DFT results

When Mo6RuNi (Pm-3) is calculated with GGA-PBEsol, the N(E) within ~0.2 eV of E_F is 1.228 states/eV per atom, the Voigt–Reuss–Hill shear modulus is 74.11 GPa, the Young's modulus E in the Hill approximation is 204.3 GPa, the elastic stiffness coefficient c11 is 502.7 GPa, the elastic stiffness coefficient c12 is 169.2 GPa and the elastic stiffness coefficient c44 is 40.03 GPa.